DFT results

| compound | space group | system | theory | remark | result |
|---|---|---|---|---|---|
| the gas-phase reaction Nb((CH3)3CN)(N(CH3)2)3 → Nb((CH3)3CN)(CH3NCH2)(N(CH3)2) + HN(CH3)2 | - | - | transition-state theory on CCSD(T)//PBE0-D3(BJ) with Lindemann falloff | the same calculation in ωB97M-V missed its lab check on main-group rates; the saddle lies below the separated products | log10 of an upper bound on the rate constant in s⁻¹ at 300 °C, in 100 Pa of N$_2$ -2.1 |
| the gas-phase dissociative electron attachment e⁻ + HfCl(NH2)3 → HfCl(NH2)2⁻ + NH2 | - | - | r2SCAN-D4//ωB97X-D3(BJ) | not checked against measurements | thermodynamic threshold (T = 0 K) 4.03 eV |
| 180° (010) wall between ferroelectric domains of Pca21 orthorhombic HfO$_2$ | - | with the tetragonal pattern reversed and the polar layers in register, which is locally Pbca, at -1% biaxial strain across the polar axis | r2SCAN meta-GGA | not checked against measurements | polarisation change across the domain wall, with oxygen crossing the cation plane 136.8 μC/cm2 |
| La_Zr–V_O pair at the 180° domain wall lying in the (010) plane of the polar o-phase (Pca2₁) of ZrO$_2$ | - | with the tetragonal pattern reversed and the polar layers in register, which is locally Pbca, charge +1, defect at (0, 0, 0) and (-0.25, -0.25, -0.25) of the non-polar parent's cell, 3-fold O site, one defect per 54 Å² of wall | r2SCAN+rVV10 | the defect changes its form as the wall passes | distance from La to its nearest bonded neighbor at the lowest-energy domain-wall site 2.32 Å; Bader charge on La at the lowest-energy domain-wall site 2.15 e; d$_{min}$(La) in the preferred domain 2.33 Å; net Bader charge of La in the lower-energy domain 2.15 e |
| w-GaN:Gd with Gd at 4.17% of cation sites | - | stress-free, one quasi-random Ga46Gd2N48 cell, single domain | r2SCAN+rVV10 | not checked against measurements | C11 340 GPa; C12 135 GPa; C13 104 GPa; C33 369 GPa; C44 89 GPa |
| gas-phase dissociative electron attachment e⁻ + IrCp(PF3) → IrCp + PF3⁻ | - | - | ωB97M-V//ωB97X-D3(BJ) | not checked against measurements; a ground state's spin is unsure | thermodynamic threshold (T = 0 K) 3.12 eV |
| Hg$_2$Na | P6/mmm | r2SCAN structure | HSE06 hybrid DFT | the lattice has imaginary phonons at 295 K in one or more functionals | ballistic conductance per unit area across the (0001) plane 0.693 ×10¹⁵ S/m²; ballistic conductance per unit area across the (10$\bar{1}$0) plane 0.527 ×10¹⁵ S/m²; ballistic conductance per unit area across the (11$\bar{2}$0) plane 0.525 ×10¹⁵ S/m²; ballistic conductance per unit area across the (10$\bar{1}$1) plane 0.615 ×10¹⁵ S/m² |
| pristine (100) surface of TiN | - | inhibitor layer of methanesulfonic acid (bound by MeSO3H → CH3SO3* + ½ H2), 1.78 nm² cell | optB88-vdW//r2SCAN+rVV10 | r2SCAN+rVV10 missed its lab check on layers' densities and losses | ΔE per molecule added, θ = 3.9 → 4.5 nm⁻² -2.75 eV; ΔE per molecule added, θ = 4.5 → 5 nm⁻² -2.66 eV; ΔE per molecule added, θ = 5 → 5.6 nm⁻² -2.75 eV |
| B substituting for Si at the Σ11 (113)[1-10] symmetric tilt grain boundary in fluorite CoSi2 | - | 1.07 solute atoms per nm² | r2SCAN + Landauer transport | this method missed its lab check on pure metals' clean boundaries; may not be converged | additional specific resistance due to the solute -0.18 fΩ m²; area-normalized resistance 1.80 fΩ m²; ⟨R⟩, average electron reflection probability 59.1 %; Landauer conductance per unit cross-sectional area 0.3276 ×10¹⁵ S/m² |
| zincblende AsGa | - | copper at the gallium position (Cu$_\text{Ga}$), in its lowest form at each charge | r2SCAN meta-GGA | - | lowest principal value of the force dipole tensor at defect charge q = 0 (positive when it dilates the crystal) -4.7 eV; second-largest principal component of the elastic dipole tensor for charge state 0 (positive if the defect expands the lattice) -3.9 eV; maximum eigenvalue of the elastic dipole tensor P$_{ij}$ for q = 0 (positive = expansive) 1.3 eV |
| H on O's site in a stack of monoclinic HfO$_2$(010) between TiN(001) electrodes | - | 1.8 Å from the electrode's outer plane at interface 1, at a site bonded to 3 Hf + 1 Ti, 9.4×10¹³ per cm² | HSE06 hybrid DFT | one site in one model; only its sign was checked against measurements | change in electron barrier height, ΔΦ$_B$,n (positive = higher EWF) -0.27 eV |
| amorphous InGaZnO$_4$ cooled from the melt at 270 K/ps | - | In atom (neighbours O at 2.06, 2.12, 2.15 and 2.16 Å; nearest metal Zn at 2.82 Å; 2.1 Å from the defect) at an O vacancy holding one H (charge 0; as H on metal; the missing O was bonded to 1 In, 1 Ga and 1 Zn; nearest metals Zn at 1.7 Å, In at 2.1 Å, Ga at 2.5 Å, Zn at 3.2 Å and Zn at 3.5 Å) | r2SCAN meta-GGA | not checked against measurements; a learned potential made the glass; this method's Ga and In couplings were 30 to 70% too small in two measured radicals; the isotropic part lacks core polarization; this form is never the stable one in HSE06 | isotropic ¹¹⁵In HFCC 999 MHz; smallest-magnitude principal value of the ¹¹⁵In hyperfine tensor 934 MHz; principal ¹¹⁵In hyperfine coupling constant of intermediate magnitude 950 MHz; principal ¹¹⁵In hyperfine coupling constant of greatest magnitude 1114 MHz |